First-principles data

When an In$_{0.9375}$Al$_{0.0625}$As/In$_{0.625}$Ga$_{0.375}$As$_{0.4375}$Sb$_{0.5625}$ heterostructure, strained to InAs (001) is calculated with HSE06+SOC, the electron barrier from In$_{0.9375}$Al$_{0.0625}$As into In$_{0.625}$Ga$_{0.375}$As$_{0.4375}$Sb$_{0.5625}$ is 0.297 eV, the hole barrier from In$_{0.9375}$Al$_{0.0625}$As into In$_{0.625}$Ga$_{0.375}$As$_{0.4375}$Sb$_{0.5625}$ is -0.496 eV, the calculated band gap E$_{g}$ of In$_{0.9375}$Al$_{0.0625}$As is 0.394 eV and the calculated band gap E$_{g}$ of In$_{0.625}$Ga$_{0.375}$As$_{0.4375}$Sb$_{0.5625}$ is 0.195 eV.
We ran HSE06+SOC on an In$_{0.375}$Al$_{0.1875}$Ga$_{0.4375}$As/In$_{0.3125}$Al$_{0.6875}$As$_{0.4375}$P$_{0.5625}$ heterostructure, strained to In$_{0.0625}$Ga$_{0.9375}$As (001) and found that its electron barrier from In$_{0.375}$Al$_{0.1875}$Ga$_{0.4375}$As into In$_{0.3125}$Al$_{0.6875}$As$_{0.4375}$P$_{0.5625}$ is 0.273 eV, its hole barrier from In$_{0.375}$Al$_{0.1875}$Ga$_{0.4375}$As into In$_{0.3125}$Al$_{0.6875}$As$_{0.4375}$P$_{0.5625}$ is 0.629 eV, its calculated band gap E$_{g}$ of In$_{0.375}$Al$_{0.1875}$Ga$_{0.4375}$As is 1.124 eV and its calculated band gap E$_{g}$ of In$_{0.3125}$Al$_{0.6875}$As$_{0.4375}$P$_{0.5625}$ is 2.027 eV.
We ran HSE06+SOC on a Si$_{0.34375}$Ge$_{0.65625}$/Si$_{0.5625}$Ge$_{0.4375}$ heterostructure, strained to Si$_{0.5}$Ge$_{0.5}$ (001) and found that its electron barrier from Si$_{0.34375}$Ge$_{0.65625}$ into Si$_{0.5625}$Ge$_{0.4375}$ is -0.165 eV, its hole barrier from Si$_{0.34375}$Ge$_{0.65625}$ into Si$_{0.5625}$Ge$_{0.4375}$ is 0.209 eV, its calculated band gap E$_{g}$ of Si$_{0.34375}$Ge$_{0.65625}$ is 0.911 eV and its calculated band gap E$_{g}$ of Si$_{0.5625}$Ge$_{0.4375}$ is 0.955 eV.
We ran a dielectric-dependent hybrid+SOC on a Ca$_{0.5}$Pb$_{0.5}$SnO$_{3}$/Ba$_{0.5}$Pb$_{0.5}$TiO$_{3}$ heterostructure, strained to SrTiO$_{3}$ (001) (remark: this method failed a lab check: barrier for electrons) and found that its electron barrier from Ca$_{0.5}$Pb$_{0.5}$SnO$_{3}$ into Ba$_{0.5}$Pb$_{0.5}$TiO$_{3}$ is -0.868 eV.
We ran HSE06+SOC on Al0.0625Ga0.9375P0.8125Sb0.1875/Ge on GaAs(110) (remark: this method failed a lab check: barrier for electrons) and found that its electron barrier from Al$_{0.0625}$Ga$_{0.9375}$P$_{0.8125}$Sb$_{0.1875}$ into Ge is -0.235 eV.
We ran HSE06+SOC on MgS0.1875Se0.8125/Cd0.5625Mg0.4375S0.9375Te0.0625 on InP(001) and found that its electron barrier from MgS$_{0.1875}$Se$_{0.8125}$ into Cd$_{0.5625}$Mg$_{0.4375}$S$_{0.9375}$Te$_{0.0625}$ is -0.774 eV, its hole barrier from MgS$_{0.1875}$Se$_{0.8125}$ into Cd$_{0.5625}$Mg$_{0.4375}$S$_{0.9375}$Te$_{0.0625}$ is -0.309 eV, its calculated band gap E$_{g}$ of MgS$_{0.1875}$Se$_{0.8125}$ is 3.606 eV and its calculated band gap E$_{g}$ of Cd$_{0.5625}$Mg$_{0.4375}$S$_{0.9375}$Te$_{0.0625}$ is 2.523 eV.
When Al0.4375Ga0.5625As0.0625Sb0.9375/AlSb on GaSb(110) is calculated with HSE06+SOC, the electron barrier from Al$_{0.4375}$Ga$_{0.5625}$As$_{0.0625}$Sb$_{0.9375}$ into AlSb is 0.132 eV, the hole barrier from Al$_{0.4375}$Ga$_{0.5625}$As$_{0.0625}$Sb$_{0.9375}$ into AlSb is 0.196 eV, the calculated band gap E$_{g}$ of Al$_{0.4375}$Ga$_{0.5625}$As$_{0.0625}$Sb$_{0.9375}$ is 1.105 eV and the calculated band gap E$_{g}$ of AlSb is 1.433 eV.
We ran HSE06+SOC on MgS0.8125Te0.1875/CdS on Hg0.25Zn0.75Se(001) and found that its electron barrier from MgS$_{0.8125}$Te$_{0.1875}$ into CdS is -1.397 eV, its hole barrier from MgS$_{0.8125}$Te$_{0.1875}$ into CdS is 0.261 eV, its calculated band gap E$_{g}$ of MgS$_{0.8125}$Te$_{0.1875}$ is 3.224 eV and its calculated band gap E$_{g}$ of CdS is 2.087 eV.
When an In$_{0.6875}$Ga$_{0.3125}$As/In$_{0.125}$Ga$_{0.875}$As$_{0.6875}$Sb$_{0.3125}$ heterostructure, strained to InP (001) is calculated with HSE06+SOC, the electron barrier from In$_{0.6875}$Ga$_{0.3125}$As into In$_{0.125}$Ga$_{0.875}$As$_{0.6875}$Sb$_{0.3125}$ is 0.368 eV, the hole barrier from In$_{0.6875}$Ga$_{0.3125}$As into In$_{0.125}$Ga$_{0.875}$As$_{0.6875}$Sb$_{0.3125}$ is -0.254 eV, the calculated band gap E$_{g}$ of In$_{0.6875}$Ga$_{0.3125}$As is 0.477 eV and the calculated band gap E$_{g}$ of In$_{0.125}$Ga$_{0.875}$As$_{0.6875}$Sb$_{0.3125}$ is 0.592 eV.
When a CdTe/Cd$_{0.3125}$Mg$_{0.6875}$Te heterostructure, strained to CdTe (001) is calculated with HSE06+SOC, the electron barrier from CdTe into Cd$_{0.3125}$Mg$_{0.6875}$Te is 0.618 eV, the hole barrier from CdTe into Cd$_{0.3125}$Mg$_{0.6875}$Te is 0.429 eV, the calculated band gap E$_{g}$ of CdTe is 1.266 eV and the calculated band gap E$_{g}$ of Cd$_{0.3125}$Mg$_{0.6875}$Te is 2.313 eV.
We ran a dielectric-dependent hybrid+SOC on a KTa$_{0.25}$Nb$_{0.75}$O$_{3}$/LaGa$_{0.5}$Sc$_{0.5}$O$_{3}$ heterostructure, strained to KTa$_{0.25}$Nb$_{0.75}$O$_{3}$ (001) (remark: this method failed a lab check: barrier for electrons) and found that its electron barrier from KTa$_{0.25}$Nb$_{0.75}$O$_{3}$ into LaGa$_{0.5}$Sc$_{0.5}$O$_{3}$ is 3.402 eV.
We ran HSE06+SOC on In0.875Ga0.125As/AlSb on AlP0.0625Sb0.9375(001) and found that its electron barrier from In$_{0.875}$Ga$_{0.125}$As into AlSb is 1.405 eV, its hole barrier from In$_{0.875}$Ga$_{0.125}$As into AlSb is -0.129 eV, its calculated band gap E$_{g}$ of In$_{0.875}$Ga$_{0.125}$As is 0.199 eV and its calculated band gap E$_{g}$ of AlSb is 1.475 eV.